Computed values

| Formula | Symmetry | System | Method | Remark | Result |
|---|---|---|---|---|---|
| rhombohedral MoWO6 | R3m | +2% strain along the [0001] axis, no transverse cell relaxation | ωB97X | - | calculated smallest direct gap 8.942 eV; energy relative to the unstrained cell 3.006 meV/atom; uniaxial stress, positive in tension 3.736 GPa |
| tetragonal Ni4Ta | I4/m | - | DFT (PBEsol) | without LO-TO splitting | highest zone-center phonon frequency 252 cm-1 |
| SnCdSe2 | P-4m2 | - | hybrid DFT (HSE06) | - | volume 33.2 Å³/atom |
| trigonal Ta2BaS6 | P-31m | - | HSE12s | - | bulk modulus 42 GPa |
| SrLa2Te2F4 | I4/mmm | on the lattice of SrLa2Se2F4 | EV93 | doubtful | mean electronic relative permittivity 6.637; long-wavelength refractive index (mean over directions) 2.576 |
| triclinic Te2O3F2 | P-1 | (001)-plane biaxial strain: +2%, cell clamped out of plane | rVV10 | - | energy relative to the unstrained cell 3.030 meV/atom; mean in-plane stress, positive in tension 1.545 GPa |
| Mg2Zn2STe3 | Pmm2 | +1% uniaxial strain along [100] | OFR2 | - | volume 27.7 Å³/atom |
| HgAlSI | P3m1 | - | optB88-vdW | - | volume 30.3 Å³/atom |
| Y3Ru2In | P4/mmm | - | DFT (r2SCAN) | - | volume 22.0 Å³/atom |
| cubic CoMoVTi | F-43m | - | SG4 | - | elastic constant C44 81.33 GPa; Drude plasma energy (mean over directions) 3.216 eV; resistivity times mean free path, ρλ (mean over directions) 17.17 10⁻¹⁶ Ω m²; Poisson's ratio (Hill average) 0.297; longitudinal speed of sound in a polycrystal 6.611 km/s; transverse speed of sound in a polycrystal 3.551 km/s |
| TiMoS2Te2 | P3m1 | +4.5% shear strain between [11-20] and [0001] | rVV10 | - | density of states within about 0.2 eV of the Fermi level 0.386 states/eV per atom; energy relative to the unstrained cell 1.013 meV/atom; shear stress 0.258 GPa |
| Cd3Hg2SSe4 | R3m | - | DFT (r2SCAN) | - | lattice constant a 4.315 Å; lattice constant c 52.84 Å; density 6.351 g/cm³; mean distance to the nearest neighbour 2.629 Å |
| orthorhombic AlGaAu2O4 | Pmma | - | DD-r2SCANH+SOC | - | calculated band gap 1.52 eV |
| cubic TiBa2LiO6 | Fm-3m | - | DFT (PBEsol) | without LO-TO splitting | highest zone-center phonon frequency 624 cm-1 |
| orthorhombic calcium selenogallate (CaGa2Se4) | Cccm | - | DD-PBE0 | - | calculated band gap 2.78 eV |
| hexagonal BiSnCu | P63mc | - | hybrid DFT (HSE06) | - | lowest optical phonon at the zone centre (negative if imaginary) 31.19 cm⁻¹ |